At the HSE06+D3(BJ) level, CH7F5N6O2S [P-1, #2] (at 1 GPa) shows a computed band gap of 4.97 eV.
According to AM05, NiCo3 [R-3m, #166] (+1.5% biaxial strain in the (0001) plane) has a mean atomic volume of 10.6 Å³/atom.